formula, case, method, remark, Mg 2p3/2 XPS peak position on a binding-energy scale zeroed at the adsorbate-free surface's vacuum level and calibrated with one measured line [eV]
bare MgO(100), "surface Mg atom (bonded to 4 O, and to F and C of the adsorbate; 0.1 Å above the adsorbate-free surface's top heavy atom) beside reacted CF2 (split into CO (with O from the slab, on Mg) and 2 × F (on Mg)), coverage 0.71 per nm²", HSE06 ΔSCF on r2SCAN+rVV10 geometries, "its lab check passed, but had no case like this; its calibration, in a metal, may not carry over; other products may be lower", 54.20